chromium niobate in #119 | AM05 | mean density of states in a window of roughly ±0.2 eV centred on EF: 0.136 states/eV per atom | spin polarisation of the electronic states near the Fermi level: 69.63 % | highest spin magnetic moment among all atomic sites: 2.677 μB
FeB-type TiSi in Pnma, (001) surface, 9.9 Å film | WC | mean density of states in a window of roughly ±0.2 eV centred on EF: 0.838 states/eV per atom
ordered Hf0.5Zr0.5Si(010) in #11, film 3.8 angstroms in thickness | DFT (PBE) (remark: doubtful) | mean density of states in a window of roughly ±0.2 eV centred on EF: 0.598 states/eV per atom
ordered In0.5Ga0.5(110) in #221, film 15.0 angstroms in thickness | DFT (PBE) (remark: doubtful) | mean density of states in a window of roughly ±0.2 eV centred on EF: 0.393 states/eV per atom
PtAl4(110) in #87, film 13.1 angstroms in thickness | DFT (PBE) | mean density of states in a window of roughly ±0.2 eV centred on EF: 0.394 states/eV per atom
AuSn2 in #225 | DFT-LDA | mean density of states in a window of roughly ±0.2 eV centred on EF: 0.519 states/eV per atom | mean Fermi velocity ⟨vF⟩: 9.732 10⁵ m/s
cadmium oxide, (001) slab, with a thickness of about 7 Å | DFT (PBE) (remark: doubtful) | mean density of states in a window of roughly ±0.2 eV centred on EF: 0.061 states/eV per atom
IrCu in P-6m2 | DFT-LDA | mean density of states in a window of roughly ±0.2 eV centred on EF: 1.135 states/eV per atom | mean Fermi velocity ⟨vF⟩: 3.094 10⁵ m/s
TaNbC in P3m1 | DFT (PBEsol) | mean density of states in a window of roughly ±0.2 eV centred on EF: 0.300 states/eV per atom | mean Fermi velocity ⟨vF⟩: 3.440 10⁵ m/s
HfWN2(11-20) in #187, film 7.4 angstroms in thickness | DFT (PBE) | mean density of states in a window of roughly ±0.2 eV centred on EF: 0.569 states/eV per atom
B2 RhAl in Pm-3m, (110) surface, 10.6 Å film | DFT (PBEsol) | mean density of states in a window of roughly ±0.2 eV centred on EF: 0.361 states/eV per atom
Cd in I4/mmm | DFT-LDA | mean density of states in a window of roughly ±0.2 eV centred on EF: 0.309 states/eV per atom | mean Fermi velocity ⟨vF⟩: 14.21 10⁵ m/s
RuVO4(100) in #65, film 6.5 angstroms in thickness | DFT (PBEsol) | mean density of states in a window of roughly ±0.2 eV centred on EF: 0.471 states/eV per atom
Ni3Sn in #59 | DFT (PBE) (remark: doubtful) | mean density of states in a window of roughly ±0.2 eV centred on EF: 0.680 states/eV per atom
TaSiC2 in #186 | DFT (PBE) | mean density of states in a window of roughly ±0.2 eV centred on EF: 0.341 states/eV per atom
LiBC5 in Amm2 | r2SCAN meta-GGA | mean density of states in a window of roughly ±0.2 eV centred on EF: 0.021 states/eV per atom
nickel selenide in #129, two-dimensional (2D) nanosheet, layer number N = 1 | DFT-LDA (remark: doubtful) | mean density of states in a window of roughly ±0.2 eV centred on EF: 1.696 states/eV per atom
epsilon-dititanium nitride(100), film 9.9 angstroms in thickness | DFT (PBEsol) | mean density of states in a window of roughly ±0.2 eV centred on EF: 1.078 states/eV per atom
TiSSe in #156, two-dimensional (2D) nanosheet, 3 ML | r²SCAN+D3(BJ) | mean density of states in a window of roughly ±0.2 eV centred on EF: 0.133 states/eV per atom
gallium antimonide, (110) slab, thickness ≈ 9 Å, N substituted for the outermost Sb | DFT-LDA | mean density of states in a window of roughly ±0.2 eV centred on EF: 0.639 states/eV per atom
Ag3Al4(11-20) in #160, film 5.8 angstroms in thickness | DFT (PBE) | mean density of states in a window of roughly ±0.2 eV centred on EF: 0.461 states/eV per atom
ordered Zr0.5Ti0.5Te2 in #10, two-dimensional (2D) nanosheet, layer number N = 1 | DFT-LDA (remark: doubtful: the k-mesh, or the interpolation on it, may be too coarse) | mean density of states in a window of roughly ±0.2 eV centred on EF: 0.345 states/eV per atom
iron(II) sulfide in #129, two-dimensional (2D) nanosheet, 3 ML | PBE+D3(BJ) (remark: doubtful) | mean density of states in a window of roughly ±0.2 eV centred on EF: 0.511 states/eV per atom
CrMo3C2N2(11-20) in #187, film 4.2 angstroms in thickness | DFT (PBE) (remark: doubtful) | mean density of states in a window of roughly ±0.2 eV centred on EF: 0.681 states/eV per atom
TiSnS2Se2 in #8, two-dimensional (2D) nanosheet, layer number N = 1 | r²SCAN+rVV10 | mean density of states in a window of roughly ±0.2 eV centred on EF: 0.183 states/eV per atom
orthorhombic zirconium ruthenium phosphide(010), film 7.7 angstroms in thickness | r2SCAN meta-GGA | mean density of states in a window of roughly ±0.2 eV centred on EF: 0.634 states/eV per atom
rocksalt indium phosphide(001), film 16.4 angstroms in thickness | LDA (VWN) | mean density of states in a window of roughly ±0.2 eV centred on EF: 0.585 states/eV per atom
CoNiSi4(101) in #123, film 12.3 angstroms in thickness | DFT-LDA | mean density of states in a window of roughly ±0.2 eV centred on EF: 0.267 states/eV per atom
Ir2Cu(101) in #140, film 8.8 angstroms in thickness | RPBE | mean density of states in a window of roughly ±0.2 eV centred on EF: 1.086 states/eV per atom
C40 tantalum digermanide(0001), film 9.0 angstroms in thickness | AM05 | mean density of states in a window of roughly ±0.2 eV centred on EF: 0.826 states/eV per atom
rocksalt tin arsenide(001) in #225, film 17.1 angstroms in thickness | WC (remark: doubtful) | mean density of states in a window of roughly ±0.2 eV centred on EF: 0.503 states/eV per atom
KHg2 in Imma, (110) surface, 10.8 Å film | r2SCAN meta-GGA (remark: doubtful) | mean density of states in a window of roughly ±0.2 eV centred on EF: 0.475 states/eV per atom